| Formula | System | Functional | Remark | Result |
|---|---|---|---|---|
| amorphous In-Ga-Zn oxide (In:Ga:Zn = 2:1:2) | random O atom, defect-free | LAK with a full core hole on r2SCAN geometries | such values missed their lab check; a learned potential made the glass | mean O K-edge centroid energy for 56 sites (528–548 eV window, 1 eV broadening, calibrated against the experimental ZnO peak) 538.45 eV; center of gravity of the O K-edge absorption spectrum between 528 and 548 eV (broadened by 1 eV, calibrated against the measured peak of ZnO, lowest of 56 sites) 537.91 eV; normalized first moment of the O K-edge XAS over 528–548 eV (1 eV broadening, energy axis aligned to the experimental ZnO peak, highest of 56 sites) 539.12 eV; 1σ spread of the O K-edge absorption centroid over 56 sites 0.27 eV; mean O K-edge absorption centroid energy of the 5 O atoms bonded to 2 Ga and 1 Zn (window 528–548 eV, broadening 1 eV, energy scale calibrated to the measured peak of ZnO) 538.72 eV |
| non-crystalline In–Ga–Zn oxide with [In]:[Ga]:[Zn] = 3:1:2 | O atom (of those within 4 Å) whose 1s level changes most at an O vacancy (charge 0) | LAK with a full core hole on r2SCAN geometries | such values missed their lab check; a learned potential made the glass; some sites may ionize in a larger cell; some sites include a lasting rearrangement of the glass | mean O K-edge centroid energy for 24 sites (528–548 eV window, 1 eV broadening, calibrated against the experimental ZnO peak) 538.45 eV; center of gravity of the O K-edge absorption spectrum between 528 and 548 eV (broadened by 1 eV, calibrated against the measured peak of ZnO, lowest of 24 sites) 538.12 eV; normalized first moment of the O K-edge XAS over 528–548 eV (1 eV broadening, energy axis aligned to the experimental ZnO peak, highest of 24 sites) 538.98 eV; 1σ spread of the O K-edge absorption centroid over 24 sites 0.21 eV; mean O K-edge absorption centroid energy of the 5 O atoms bonded to 3 In and 1 Zn (window 528–548 eV, broadening 1 eV, energy scale calibrated to the measured peak of ZnO) 538.44 eV; spectral center of mass of the oxygen K-edge XAS within 528–548 eV, after 1 eV broadening and alignment to the measured ZnO peak, mean over the 5 oxygen sites whose bonded neighbors are 1 indium, 1 gallium and 2 zinc 538.46 eV |
| non-crystalline In–Ga–Zn oxide with [In]:[Ga]:[Zn] = 1:1:4 | random O atom, defectless | r2SCAN with half a core hole | such values missed their lab check; a learned potential made the glass | mean O K-edge absorption centroid energy of the 11 O atoms bonded to 1 Ga and 2 Zn (window 528–548 eV, broadening 1 eV, energy scale calibrated to the measured peak of ZnO) 538.93 eV; mean O K-edge absorption centroid energy of the 3 O atoms bonded to 2 In and 2 Zn (window 528–548 eV, broadening 1 eV, energy scale calibrated to the measured peak of ZnO) 538.46 eV; spectral center of mass of the oxygen K-edge XAS within 528–548 eV, after 1 eV broadening and alignment to the measured ZnO peak, mean over the 3 oxygen sites whose bonded neighbors are 1 indium, 2 gallium and 1 zinc 539.03 eV; spectral center of mass of the oxygen K-edge XAS within 528–548 eV, after 1 eV broadening and alignment to the measured ZnO peak, mean over the 6 oxygen sites whose bonded neighbors are 1 indium, 1 gallium and 1 zinc 538.79 eV; spectral center of mass of the oxygen K-edge XAS within 528–548 eV, after 1 eV broadening and alignment to the measured ZnO peak, mean over the 4 oxygen sites whose bonded neighbors are 1 indium, 1 gallium and 2 zinc 538.81 eV |
| non-crystalline In–Ga–Zn oxide with [In]:[Ga]:[Zn] = 4:2:3 | O atom (of those within 4 Å) whose 1s level changes most at an O vacancy (charge +2) | r2SCAN with a full core hole | such values missed their lab check; a learned potential made the glass; some sites aren't minima in HSE06; some sites include a lasting rearrangement of the glass | spectral center of mass of the oxygen K-edge XAS within 528–548 eV, after 1 eV broadening and alignment to the measured ZnO peak, mean over the 3 oxygen sites 3-fold coordinated by indium 538.10 eV; mean O K-edge absorption centroid energy of the 3 O atoms bonded to 3 In and 1 Zn (window 528–548 eV, broadening 1 eV, energy scale calibrated to the measured peak of ZnO) 538.14 eV; O K-edge onset shift relative to the same atom without the defect, averaged over 24 sites -0.05 eV; ΔE$_{onset}$ (O K-edge XAS, same atom with defect minus without, min over 24 sites) -1.61 eV; change in onset energy of an atom's O K-edge absorption on introducing the defect, highest of 24 sites 0.98 eV; variability (1 SD) of the O K-edge absorption threshold shift across 24 sites 0.64 eV |
| amorphous indium-zinc oxide (2:1 In:Zn) | O atom (of those within 4 Å) whose 1s level changes most at an O vacancy (charge 0) | r2SCAN with half a core hole | such values missed their lab check; a learned potential made the glass; some sites may ionize in a larger cell; some sites aren't minima in HSE06; some sites include a lasting rearrangement of the glass | mean O K-edge absorption centroid energy of the 6 O atoms bonded to 3 In and 1 Zn (window 528–548 eV, broadening 1 eV, energy scale calibrated to the measured peak of ZnO) 538.23 eV; spectral center of mass of the oxygen K-edge XAS within 528–548 eV, after 1 eV broadening and alignment to the measured ZnO peak, mean over the 5 oxygen sites 4-fold coordinated by indium 537.98 eV; O K-edge onset shift relative to the same atom without the defect, averaged over 23 sites -0.39 eV; ΔE$_{onset}$ (O K-edge XAS, same atom with defect minus without, min over 23 sites) -1.37 eV; change in onset energy of an atom's O K-edge absorption on introducing the defect, highest of 23 sites 0.54 eV; variability (1 SD) of the O K-edge absorption threshold shift across 23 sites 0.45 eV |